Compound, Case, Theory, Remark, Segregation energy relative to the most stable bulk W site (negative = bound) [eV]
"C_i at an asymmetric Σ27 GB in bcc W ((1 -4 1)/(-11 -4 5), 35.4°)", "77 sites prescreened with a machine-learned potential, this one at rank 3 from the most stable, 0.78 solute atoms per square nanometre", RPBE, not checked against measurements; the solute changed the boundary's structure, -2.46